Calculated properties

## monoclinic ordered Hf₀.₂₅Zr₀.₅Ti₀.₂₅SO (C2, no. 5)
MACE-MPA-0+D3(BJ) (machine-learned potential) results
remark: doubtful: the cell and its end members may not have kept one structure
mixing enthalpy with respect to C222 HfZr₂TiO₈ and C222 HfZr₂TiS₈: 160.1 meV/atom